DFT results

formula; system; method; remark; result
bare W(110); "surface W atom (bonded to 10 W, and to C of the adsorbate; level with the adsorbate-free surface's top heavy atom; one of 3 alike) beside reacted CF2 (split into CF (on W) and F (on W)), coverage 0.88 per nm²"; r2SCAN ΔSCF on r2SCAN+rVV10 geometries; "its lab check passed, but had no case like this; other products may be lower"; "W 4f7/2 core-level binding energy relative to EF (calibrated against one experimental peak) 31.18 eV; XPS chemical shift of W 4f7/2 from the substrate component -0.21 eV; W 4f7/2 BE shift from the substrate line (initial-state part only) -0.12 eV; relaxation contribution to the W 4f7/2 chemical shift with respect to the substrate peak -0.09 eV"
metal–insulator–metal stack of o-Hf0.5Zr0.5O2 with W(001) as both electrodes; "W atom (bonded to 1 O at 2.09 Å, 6 W at 2.50 to 3.14 Å and 1 La at 3.41 Å; bonded to the added La; in the electrode's outer plane that the polarization points towards) at La on Hf's site (2.4 Å into the orthorhombic Hf0.5Zr0.5O2 from the electrode's outer plane that the polarization points towards) in a stack"; LAK ΔSCF on r2SCAN geometries; "atoms' shifts narrowly missed their lab check; one small model of the interface"; "Fermi-level-referenced W 4f7/2 binding energy (calibrated with one measured line) 31.10 eV; W 4f XPS chemical shift from the mean line of the electrode interior in the defect-free stack 0.09 eV"